DFT results

ZrTiSe2Te2 [P3m1], 4.5 GPa by r2SCAN+D3(BJ) => mean density of states in a window of roughly ±0.2 eV centred on E_F 0.302 states/eV per atom
MnGeS4 [C2/m] by HSE06 => net magnetization 0.50 Bohr magnetons per atom
HfRhAgSn [F-43m] by MACE-MPA-0 (machine-learned potential) => lowest ω_opt(Γ) (< 0 if imaginary) 74.58 cm-1
In3Al4P4Sb3 [R3m] by MACE-MPA-0 (machine-learned potential) => C44 15.06 GPa, Voigt-Reuss-Hill Poisson ratio ν_VRH 0.356, calculated Vickers hardness (empirical relation) 2.938 GPa, longitudinal wave speed c_L in a polycrystal 4.524 km s⁻¹, polycrystalline shear wave velocity 2.138 km s⁻¹, Debye temperature Θ_D from the average sound velocity 241.0 K
CdHg3S3Te [R3m] by N12 => C44 13.87 GPa, Voigt-Reuss-Hill Poisson ratio ν_VRH 0.356, longitudinal wave speed c_L in a polycrystal 3.183 km s⁻¹, polycrystalline shear wave velocity 1.505 km s⁻¹, Debye temperature Θ_D from the average sound velocity 166.4 K
BiSbSe3 [C2/m] by r2SCAN+D3(BJ) => formation energy per atom -0.32 eV/atom
intermetallic Fe2PtPdNi4 [Pmm2] by LAK (remark: doubtful: it includes the strain energy of another functional's geometry) => formation energy per atom -0.15 eV/atom
intermetallic ZrRhAl5 [P4/mmm], -1.6% (100) biaxial strain by PBEsol => V/N 16.3 Å^3/atom
IrMoO5 (iridium molybdenum oxide) [Amm2], 2 GPa by PBEsol => V/N 12.8 Å^3/atom
intermetallic CrCd3 [Pm-3m] by WC (remark: not the ground state) => mean density of states in a window of roughly ±0.2 eV centred on E_F 0.510 states/eV per atom, avg. Fermi velocity v_F 7.651 10⁵ m/s, electron spin polarization in an energy window around E_F -9.11 %, Hill shear modulus 25.76 GPa, polycrystalline Young's modulus (Hill) 69.35 GPa, C11 90.20 GPa
Ni3AgCuGa3 [Pmm2], -0.75% biaxial strain in the (100) plane by r2SCAN => longest Ga–neighbour distance in the first coordination sphere 2.810 Å, lattice strain perpendicular to the (100) planes 0.878 %
L12 NbRu3, -1.2% [110] uniaxial strain by r2SCAN => crystal density 11.36 g/cm^3, mean nearest-neighbour (NN) spacing 2.707 Å, minimum first-shell distance around Nb 2.707 Å, longest Nb–neighbour distance in the first coordination sphere 2.742 Å, mean strain normal to the load axis 0.367 %
intermetallic EuPtAl2 [R-3m] by r2SCAN (remark: without LO-TO splitting) => maximum zone-center phonon frequency (no LO-TO splitting) 360 cm-1
ZnCd4Se5 (zinc cadmium selenide) [I-4] by LDA => V/N 26.6 Å^3/atom
intermetallic Nb5W4 [I4/mmm], -1% (001) biaxial strain by PBEsol => V/N 16.4 Å^3/atom
C16H24Cl4CuN2 [C2] by r2SCAN => net magnetization 0.02 Bohr magnetons per atom
Ti3SnO (titanium tin oxide) [Pm-3m] by SevenNet-0 (machine-learned potential) => V/N 14.8 Å^3/atom
Sc2TiO3 (scandium titanium oxide) [P-3m1] by r2SCAN => crystal density 4.843 g/cm^3, mean nearest-neighbour (NN) spacing 2.188 Å, a 3.125 Å, unit-cell edge length c 7.532 Å, mean distance d_avg of the 6 nearest atoms from the O site 2.198 Å
Sr2CaIrS6 (strontium calcium iridium sulfide) [P2_1/c] by r2SCAN+rVV10 => formation energy per atom -1.50 eV/atom
intermetallic YbCoIn2 [Cmcm] by PBEsol => formation energy per atom -0.26 eV/atom
NaNCO [Cm], in the AgNCO lattice by LDA+U (remark: doubtful) => harmonic mean of the directional hole effective masses 3.711 m_e
FrCsNaSb (francium cesium sodium antimonide) [P-3m1] by r2SCAN => m_e* 0.16 m_e
intermetallic PuGaSn [P6/mmm] by r2SCAN => net magnetization 1.88 Bohr magnetons per atom
ZrSnS4 (zirconium tin sulfide) [Imm2] by rev-vdW-DF2 => V/N 23.4 Å^3/atom